Simulation summary

anatase-type zirconium dioxide
functional: DFT-PBE
lowest optical phonon frequency at Γ (imaginary shown as negative): 129.7 1/cm

tetragonal SnPb5Ge6 (space group P-4m2, No. 115)
functional: PET-OMAD-S (machine-learned potential)
ΔEf: 0.23 eV per atom

orthorhombic ordered Si1.5Ge0.5C (space group Cmc2_1, No. 36), pressurized to 8 GPa
functional: PBE+rVV10L
remark: doubtful
average DOS within approximately ±0.4 eV of the Fermi level: 0.213 states/eV per atom

cubic SbZn3 (space group Pm-3m, No. 221)
functional: WC
average DOS within approximately ±0.2 eV of the Fermi level: 0.333 states/eV per atom
mean Fermi velocity ⟨vF⟩: 12.04 10⁵ m/s

tetragonal Bi2RuScO6 (space group P4/mmm, No. 123)
functional: DFT-r2SCAN
magnetic moment: 0.13 μ_B/atom

Zn3GeO4 (space group R3m)
functional: rev-vdW-DF2
ΔEf: -1.39 eV per atom

Bi2Te3, sheet
functional: HSE06+D3(BJ)
calculated smallest direct gap: 1.704 eV

monoclinic magnesium metatitanate (MgTiO3) (space group C2/m, No. 12)
functional: SevenNet-0 (machine-learned potential)
lowest optical phonon frequency at Γ (imaginary shown as negative): 111.5 1/cm

orthorhombic ordered W0.75Mo0.25C (space group Imm2, No. 44)
functional: MACE-MPA-0 (machine-learned potential)
lowest optical phonon frequency at Γ (imaginary shown as negative): 143.5 1/cm

In2GaAlO6 (space group P-6m2), +3% uniaxial strain along [0001]
functional: DFT-PBE
calculated bandgap energy: 1.58 eV

hexagonal MoReTe4 (space group P-6m2, No. 187)
functional: DFT (LDA)
average DOS within approximately ±0.2 eV of the Fermi level: 0.619 states/eV per atom
largest local magnetic moment (spin contribution): 0.000 μB

trigonal ordered W0.75Mo0.25Fe2 (space group P3m1, No. 156), (10-10)-plane biaxial strain: -2%
functional: SevenNet-0 (machine-learned potential)
volume per atom: 11.9 A^3/atom

tetragonal AgNaO (space group P4/mmm, No. 123), pressurized to 2.5 GPa
functional: revPBE
remark: doubtful
average DOS within approximately ±0.2 eV of the Fermi level: 0.053 states/eV per atom

trigonal ordered CdSe0.5Te0.5 (space group P3m1, No. 156), (11-20)-plane biaxial strain: -0.5%
functional: Stillinger-Weber (force field)
volume per atom: 30.5 A^3/atom

spinel CuGa2O4 (space group Fd-3m)
functional: WC
remark: doubtful: it includes the strain energy of another functional's geometry
ΔEf: -1.50 eV per atom
measured: formation enthalpy -1228 kJ/mol (298 K)

hexagonal TaMoN2 (space group P-6m2, No. 187), pressurized to 4 GPa
functional: BLYP
average DOS within approximately ±0.2 eV of the Fermi level: 0.443 states/eV per atom